Crystal & Symmetry & System & Functional & Remark & E$_{form}$ [eV per atom] \\
\hline
Sc3GaSe3S3 & R3 & - & MS0 & doubtful: it includes the strain energy of another functional's geometry & -1.53 \\
Ga$_3$In$_3$Se$_4$Te$_2$ & - & free-standing 2D crystal & rSCAN & doubtful: it includes the strain energy of another functional's geometry & -0.57 \\
Ga$_2$AlTi$_6$N$_3$ & C2/m & - & r2SCAN+SOC & doubtful: it includes the strain energy of another functional's geometry & -1.26 \\
Hf4CoGa3 & Pmm2 & - & PBEsol & - & -0.50 \\